sinoite (Si2N2O) was studied in HSE06, where its calculated E_g (direct) equals 6.450 eV.